Task: estimate the r2SCAN+rVV10 result for TDMAT on clean Al(111) (molecularly adsorbed at 0.91 per nm²) (remark: partly dissociated, with a bond stretched by over 18%).
Answer: shortest Ti(adsorbate)-Al(surface) bond length 3.12 Å, shortest N(adsorbate)-Al(surface) bond length 1.97 Å, maximum change in Ti–N bond length upon adsorption 0.377 Å, maximum change in C–N bond length upon adsorption 0.033 Å and maximum change in C–H bond length upon adsorption -0.011 Å